Simulation summary

compound & symmetry & system & theory & remark & result & measured \\
\hline
In2CoNiSb2 & R3m & - & PBEsol & - & DOS near EF (about ±0.2 eV) 0.360 states/eV per atom & - \\
W3Cr2 & P4/mmm & - & r2SCAN & - & DOS near EF (about ±0.2 eV) 0.496 states/eV per atom & - \\
Ca2Pd2Sn3Pb & Cm & on the lattice of Ca2Pd2Sn3Ge & LDA & - & DOS near EF (about ±0.2 eV) 0.366 states/eV per atom & - \\
CoPdNi3 & Imm2 & -1.2% uniaxial strain along [001] & r2SCAN & - & DOS near EF (about ±0.2 eV) 1.021 states/eV per atom; spin polarisation near the Fermi level -72.98 %; highest spin magnetic moment among all atomic sites 2.021 μ_B & - \\
WVPd4 & P4/mmm & - & SCAN & - & DOS near EF (about ±0.2 eV) 0.860 states/eV per atom & - \\
La2Mo2Al2C & C2/m & on the lattice of La2Fe2Al2C & BLYP & - & DOS near EF (about ±0.2 eV) 0.856 states/eV per atom & - \\
RePd5 & Cmmm & +1.2% biaxial strain in the (001) plane & HSE06 & - & DOS near EF (about ±0.2 eV) 0.610 states/eV per atom; ΔE vs. the undeformed cell 3.575 meV per atom; average in-plane normal stress (+ tensile, − compressive) 3.064 GPa & - \\
gamma-MnS & P6_3mc & - & PBEsol+SOC & not the ground state & DOS near EF (about ±0.2 eV) 0.474 states/eV per atom; highest spin magnetic moment among all atomic sites 4.282 μ_B; largest magnitude of the atomic orbital moment μL 0.004 μ_B & ordered moment = 5 μB (wurtzite, for Mn) \\
TaSiC2 & Pmm2 & on the lattice of GeSiC2 & vdW-DF & - & DOS near EF (about ±0.2 eV) 0.242 states/eV per atom; mean carrier speed at the Fermi energy 5.774 10⁵ m/s & - \\
Mn3Pt2Fe3 & R-3m & - & r2SCAN & not the ground state & DOS near EF (about ±0.2 eV) 0.476 states/eV per atom; spin polarisation near the Fermi level -46.47 %; highest spin magnetic moment among all atomic sites 3.669 μ_B & - \\
LaNiGa5 & P4/mmm & - & PBEsol & - & DOS near EF (about ±0.2 eV) 0.413 states/eV per atom; modulus of rigidity (Hill average) 50.63 GPa; aggregate Young's modulus Y (VRH) 126.6 GPa; elastic stiffness coefficient c11 165.1 GPa; elastic stiffness coefficient c12 39.07 GPa; elastic stiffness coefficient c13 47.06 GPa & - \\
Y2Ni2Zn & Immm & +0.75% shear strain between [100] and [010] & vdW-DF2 & - & DOS near EF (about ±0.2 eV) 0.708 states/eV per atom & - \\
Mg3Pt2Sn2 & R-3m & - & HSE06 & - & DOS near EF (about ±0.2 eV) 0.266 states/eV per atom & - \\
WSbBi & I4/mmm & +0.8% uniaxial strain along [001] & SG4 & - & DOS near EF (about ±0.2 eV) 0.457 states/eV per atom & - \\
LaNi2Al2 & P4/nmm & on the lattice of LaPd2Al2 & PBEsol & - & DOS near EF (about ±0.2 eV) 0.863 states/eV per atom & - \\
LaCoAs2 & P4/nmm & on the lattice of LaCoSb2 & WC & - & DOS near EF (about ±0.2 eV) 0.589 states/eV per atom; spin polarisation near the Fermi level 1.52 %; highest spin magnetic moment among all atomic sites 1.006 μ_B & - \\